First-principles data

Within DFT-PBEsol, Hg2SnPbAs4 (space group I-42m) is found to have an elastic constant C33 of 66.21 GPa, an elastic constant C44 of 26.50 GPa, a Poisson's ratio (Hill average) of 0.344, a longitudinal speed of sound in a polycrystal of 3.236 km/s, a transverse speed of sound in a polycrystal of 1.579 km/s and an elastic Debye temperature of 172.1 K.
tetragonal VSe4 (space group No. 124) was studied in DFT-PBEsol, where its elastic constant C33 equals 128.1 GPa, its elastic constant C44 equals 20.83 GPa, its Poisson's ratio (Hill average) equals 0.247, its longitudinal speed of sound in a polycrystal equals 4.152 km/s, its transverse speed of sound in a polycrystal equals 2.408 km/s and its elastic Debye temperature equals 291.0 K.
Within DFT-PBEsol, tetragonal BaCaLa2Rh (space group No. 123) is found to have an elastic constant C33 of 52.33 GPa, an elastic constant C44 of 11.97 GPa, a Drude plasma energy (mean over directions) of 2.691 eV, a Drude plasma energy (in the basal plane) of 2.825 eV, a Drude plasma energy (along c) of 2.399 eV and a resistivity times mean free path, ρλ (mean over directions) of 21.08 10⁻¹⁶ Ω m².
rhombohedral Mo4C3 (space group No. 160) was studied in DFT-PBEsol, where its elastic constant C33 equals 523.6 GPa, its elastic constant C44 equals 106.8 GPa, its Poisson's ratio (Hill average) equals 0.321, its longitudinal speed of sound in a polycrystal equals 7.413 km/s, its transverse speed of sound in a polycrystal equals 3.806 km/s and its elastic Debye temperature equals 570.7 K.
Within DFT-HSE06, hexagonal Mo2BP (space group No. 194) is found to have an elastic constant C33 of 419.2 GPa, an elastic constant C44 of 222.6 GPa, a Poisson's ratio (Hill average) of 0.270, a longitudinal speed of sound in a polycrystal of 7.686 km/s, a transverse speed of sound in a polycrystal of 4.313 km/s and an elastic Debye temperature of 614.5 K.
hexagonal Ti4C2SSe (space group No. 187) was studied in DFT-HSE06, where its elastic constant C33 equals 378.4 GPa, its elastic constant C44 equals 161.9 GPa, its Poisson's ratio (Hill average) equals 0.211, its longitudinal speed of sound in a polycrystal equals 8.327 km/s, its transverse speed of sound in a polycrystal equals 5.039 km/s and its elastic Debye temperature equals 711.2 K.
Within DFT-PBEsol, tetragonal Y2O2ClI (space group No. 99) is found to have an elastic constant C33 of 15.08 GPa, an elastic constant C44 of 13.48 GPa, a Poisson's ratio (Hill average) of 0.195, a longitudinal speed of sound in a polycrystal of 3.543 km/s, a transverse speed of sound in a polycrystal of 2.181 km/s and an elastic Debye temperature of 262.0 K.
Within DFT-PBEsol, tetragonal CaAgCuSi2 (space group No. 119) is found to have an elastic constant C33 of 181.0 GPa, an elastic constant C44 of 56.15 GPa, a Poisson's ratio (Hill average) of 0.276, a longitudinal speed of sound in a polycrystal of 5.616 km/s, a transverse speed of sound in a polycrystal of 3.125 km/s and an elastic Debye temperature of 401.6 K.